DFT results

LiMg$_2$N$_4$Tc (space group Pmn2$_1$); r2SCAN shifted to the HSE06 gap; n(0) 2.41; high-frequency dielectric constant 5.81; n(589 nm) 2.58; static electronic birefringence 0.007; Δn at 589 nm 0.005; Abbe value 10
tetradymite (Bi2Te2S) (space group R-3m); r2SCAN+rVV10 shifted to the HSE06 gap; n(0) 4.29; high-frequency dielectric constant 18.4; n(589 nm) 5.97; static electronic birefringence 0.324; Δn at 589 nm 1.006; direct-transition absorption onset at α = 1 × 10⁴ cm⁻¹ 1.20 eV
TaVI6 (space group P-31m); r2SCAN+U+rVV10 shifted to the HSE06 gap; n(0) 2.57; high-frequency dielectric constant 6.59; n(589 nm) 2.76; static electronic birefringence 0.156; Δn at 589 nm 0.428; direct-transition absorption onset at α = 1 × 10⁴ cm⁻¹ 0.81 eV
Ca$_4$Li$_2$O$_{13}$Si$_4$ (space group P$\bar{1}$); r2SCAN shifted to the HSE06 gap; n(0) 1.63; high-frequency dielectric constant 2.67; n(589 nm) 1.65; static electronic birefringence 0.016; Δn at 589 nm 0.017; Abbe value 67
HoLa$_2$Rb$_3$Te$_6$ (space group C2/m); r2SCAN+rVV10 shifted to the HSE06 gap; n(0) 2.43; high-frequency dielectric constant 5.90; n(589 nm) 2.71; static electronic birefringence 0.149; Δn at 589 nm 0.257; direct-transition absorption onset at α = 1 × 10⁴ cm⁻¹ 2.77 eV
BS$_4$SrY (space group P2$_1$/m); r2SCAN shifted to the HSE06 gap; n(0) 2.33; high-frequency dielectric constant 5.42; n(589 nm) 2.43; static electronic birefringence 0.051; Δn at 589 nm 0.061; Abbe value 18
C$_2$H$_8$Mn$_2$N$_2$Se$_2$ (space group Pbca); r2SCAN+rVV10 shifted to the HSE06 gap; n(0) 1.96; high-frequency dielectric constant 3.83; n(589 nm) 2.02; static electronic birefringence 0.086; Δn at 589 nm 0.105; Abbe value 20
zirconium molybdate (space group P$\bar{3}$1c); r2SCAN+rVV10 shifted to the HSE06 gap; n(0) 2.05; high-frequency dielectric constant 4.19; n(589 nm) 2.11; static electronic birefringence 0.046; Δn at 589 nm 0.049; Abbe value 24
Mn$_2$NbO$_{24}$P$_6$V$_3$ (space group P1); r2SCAN+U shifted to the HSE06 gap; n(0) 1.79; high-frequency dielectric constant 3.20; n(589 nm) 1.84; static electronic birefringence 0.071; Δn at 589 nm 0.094; direct-transition absorption onset at α = 1 × 10⁴ cm⁻¹ 2.78 eV
C$_{14}$H$_{10}$ClN$_3$O$_3$S (space group P$\bar{1}$); r2SCAN+rVV10 shifted to the HSE06 gap; n(0) 1.86; high-frequency dielectric constant 3.47; n(589 nm) 1.94; static electronic birefringence 0.390; Δn at 589 nm 0.473; Abbe value 12
BaClNO$_3$ (space group Pnma); r2SCAN shifted to the HSE06 gap; n(0) 1.75; high-frequency dielectric constant 3.05; n(589 nm) 1.77; static electronic birefringence 0.174; Δn at 589 nm 0.190; Abbe value 40
URuH6 (uranium ruthenium hydride) (space group R-3m, No. 166); r2SCAN shifted to the HSE06 gap; n(0) 2.85; high-frequency dielectric constant 8.10; n(589 nm) 3.06; static electronic birefringence 0.109; Δn at 589 nm 0.122; direct-transition absorption onset at α = 1 × 10⁴ cm⁻¹ 2.44 eV
Ce$_2$N$_2$Se (space group P6$_3$/mmc); r2SCAN shifted to the HSE06 gap; n(0) 3.17; high-frequency dielectric constant 10.0; n(589 nm) 4.39; static electronic birefringence 0.104; Δn at 589 nm 0.089; direct-transition absorption onset at α = 1 × 10⁴ cm⁻¹ 2.10 eV
O$_{12}$ReY$_6$ (space group R$\bar{3}$); r2SCAN shifted to the HSE06 gap; n(0) 2.06; high-frequency dielectric constant 4.25; n(589 nm) 2.08; static electronic birefringence 0.044; Δn at 589 nm 0.024; direct-transition absorption onset at α = 1 × 10⁴ cm⁻¹ 1.79 eV
O$_3$RuTl (space group R$\bar{3}$); r2SCAN+rVV10 shifted to the HSE06 gap; n(0) 3.17; high-frequency dielectric constant 10.1; n(589 nm) 2.49; static electronic birefringence 0.431; Δn at 589 nm 0.353; direct-transition absorption onset at α = 1 × 10⁴ cm⁻¹ 1.19 eV
Br$_4$MnRbTl (space group P2$_1$/m); r2SCAN+U+rVV10 shifted to the HSE06 gap; n(0) 1.87; high-frequency dielectric constant 3.48; n(589 nm) 1.92; static electronic birefringence 0.048; Δn at 589 nm 0.054; Abbe value 24
KSb$_2$ (space group C2/m); r2SCAN+rVV10 shifted to the HSE06 gap; n(0) 3.70; high-frequency dielectric constant 13.7; n(589 nm) 4.39; static electronic birefringence 1.378; Δn at 589 nm 1.811; direct-transition absorption onset at α = 1 × 10⁴ cm⁻¹ 1.20 eV
Au$_2$BaO$_4$ (space group I4$_1$/a); r2SCAN shifted to the HSE06 gap; n(0) 2.32; high-frequency dielectric constant 5.39; n(589 nm) 2.43; static electronic birefringence 0.229; Δn at 589 nm 0.269; Abbe value 16
AlBaSe$_4$Y (space group P2$_1$/m); r2SCAN+rVV10 shifted to the HSE06 gap; n(0) 2.42; high-frequency dielectric constant 5.87; n(589 nm) 2.57; static electronic birefringence 0.063; Δn at 589 nm 0.058; direct-transition absorption onset at α = 1 × 10⁴ cm⁻¹ 3.20 eV
Bi$_2$K$_3$PuSe$_6$ (space group C2/m); r2SCAN+rVV10 shifted to the HSE06 gap; n(0) 2.49; high-frequency dielectric constant 6.22; n(589 nm) 2.65; static electronic birefringence 0.204; Δn at 589 nm 0.262; direct-transition absorption onset at α = 1 × 10⁴ cm⁻¹ 3.38 eV
Cr$_8$MnSe$_{16}$Zn$_3$ (space group R3m); r2SCAN shifted to the HSE06 gap; n(0) 3.03; high-frequency dielectric constant 9.16; n(589 nm) 3.79; static electronic birefringence 0.001; Δn at 589 nm 0.002; direct-transition absorption onset at α = 1 × 10⁴ cm⁻¹ 1.84 eV
orthorhombic cesium lead bromide; r2SCAN+rVV10 shifted to the HSE06 gap; n(0) 2.04; high-frequency dielectric constant 4.18; n(589 nm) 2.18; static electronic birefringence 0.045; Δn at 589 nm 0.066; direct-transition absorption onset at α = 1 × 10⁴ cm⁻¹ 2.72 eV
K$_2$O$_4$PbSr (space group P2/m); r2SCAN shifted to the HSE06 gap; n(0) 1.94; high-frequency dielectric constant 3.78; n(589 nm) 2.04; static electronic birefringence 0.122; Δn at 589 nm 0.144; direct-transition absorption onset at α = 1 × 10⁴ cm⁻¹ 2.66 eV
Mg$_5$Mo$_4$O$_{30}$Sr$_{10}$W (space group P$\bar{1}$); r2SCAN shifted to the HSE06 gap; n(0) 2.14; high-frequency dielectric constant 4.56; n(589 nm) 2.22; static electronic birefringence 0.005; Δn at 589 nm 0.004; Abbe value 17
Ge$_3$O$_8$Zn$_2$ (space group C2/m); r2SCAN shifted to the HSE06 gap; n(0) 1.87; high-frequency dielectric constant 3.48; n(589 nm) 1.89; static electronic birefringence 0.043; Δn at 589 nm 0.044; Abbe value 51
AgBr$_5$Hg$_2$ (space group Cm); r2SCAN+rVV10 shifted to the HSE06 gap; n(0) 2.24; high-frequency dielectric constant 5.03; n(589 nm) 2.42; static electronic birefringence 0.297; Δn at 589 nm 0.433; direct-transition absorption onset at α = 1 × 10⁴ cm⁻¹ 2.49 eV
Na$_4$Ni$_7$O$_{24}$P$_6$ (space group Cm); r2SCAN+U shifted to the HSE06 gap; n(0) 1.68; high-frequency dielectric constant 2.83; n(589 nm) 1.70; static electronic birefringence 0.037; Δn at 589 nm 0.039; Abbe value 54
Na3Ba2USe6 (space group C2/m); r2SCAN+rVV10 shifted to the HSE06 gap; n(0) 2.32; high-frequency dielectric constant 5.37; n(589 nm) 2.61; static electronic birefringence 0.061; Δn at 589 nm 0.055; direct-transition absorption onset at α = 1 × 10⁴ cm⁻¹ 2.20 eV
C$_{14}$H$_{20}$Co$_3$N$_{22}$O$_{10}$ (space group P$\bar{1}$); r2SCAN+rVV10 shifted to the HSE06 gap; n(0) 1.63; high-frequency dielectric constant 2.66; n(589 nm) 1.65; static electronic birefringence 0.191; Δn at 589 nm 0.204; Abbe value 41
Cr$_8$O$_{21}$ (space group P$\bar{1}$); r2SCAN+U shifted to the HSE06 gap; n(0) 2.23; high-frequency dielectric constant 4.99; n(589 nm) 2.40; static electronic birefringence 0.084; Δn at 589 nm 0.096; direct-transition absorption onset at α = 1 × 10⁴ cm⁻¹ 2.69 eV
O$_5$Sr$_2$U (space group P2$_1$/c); r2SCAN shifted to the HSE06 gap; n(0) 1.91; high-frequency dielectric constant 3.66; n(589 nm) 1.95; static electronic birefringence 0.091; Δn at 589 nm 0.093; Abbe value 33
F$_4$Li$_2$V (space group Imma); r2SCAN+U shifted to the HSE06 gap; n(0) 1.47; high-frequency dielectric constant 2.16; n(589 nm) 1.48; static electronic birefringence 0.052; Δn at 589 nm 0.059; Abbe value 68